DFT-PBEsol run on H1 Mg1 Pb2 (P4/nmm, no. 129) finished: resistivity at 300 K of a square wire 8 nm wide = 29.6 μΩ cm
DFT-PBEsol run on TaPd2 (Immm) finished: resistivity at 300 K of a square wire 8 nm wide = 18.9 μΩ cm
DFT-PBEsol run on Ca1 Ni2 P2 (I4/mmm, no. 139) finished: resistivity at 300 K of a square wire 8 nm wide = 18.6 μΩ cm
DFT-PBEsol run on B2 Ca1 N1 Ni2 (I4/mmm, no. 139) finished: resistivity at 300 K of a square wire 8 nm wide = 34.5 μΩ cm
DFT-PBEsol run on YCuIn (P-62m) finished: resistivity at 300 K of a square wire 8 nm wide = 17.7 μΩ cm
DFT-PBEsol run on Be2 Ni1 Rh1 (Fm-3m, no. 225) finished: resistivity at 300 K of a square wire 8 nm wide = 15.7 μΩ cm
DFT-PBEsol run on Cs1 Rb2 (P63/mmc, no. 194) finished: resistivity at 300 K of a square wire 8 nm wide = 42.7 μΩ cm
DFT-PBEsol run on As1 H2 Ni1 Sr1 (P-6m2, no. 187) finished: resistivity at 300 K of a square wire 8 nm wide = 33.2 μΩ cm
DFT-PBEsol run on Au1 Na2 (I4/mcm, no. 140) finished: resistivity at 300 K of a square wire 8 nm wide = 7.0 μΩ cm
DFT-PBEsol run on La2 Mg1 Ni2 (P4/mbm, no. 127) finished: resistivity at 300 K of a square wire 8 nm wide = 54.1 μΩ cm
DFT-PBEsol run on Ag1 Al1 Na1 (Cmcm, no. 63) finished: resistivity at 300 K of a square wire 8 nm wide = 14.7 μΩ cm
DFT-PBEsol run on Li1 Ni2 P2 (I4/mmm, no. 139) finished: resistivity at 300 K of a square wire 8 nm wide = 32.2 μΩ cm
DFT-PBEsol run on B4 Hf3 Hg1 (P-6m2, no. 187) finished: resistivity at 300 K of a square wire 8 nm wide = 17.0 μΩ cm
DFT-PBEsol run on Ag1 In1 Pd4 Si1 (P4/mmm, no. 123) finished: resistivity at 300 K of a square wire 8 nm wide = 21.1 μΩ cm
DFT-PBEsol run on LiRe2Rh3 (P-6m2) finished: resistivity at 300 K of a square wire 8 nm wide = 16.1 μΩ cm
DFT-PBEsol run on Al2 Ba2 Ge1 Si1 (P-6m2, no. 187) finished: resistivity at 300 K of a square wire 8 nm wide = 104.0 μΩ cm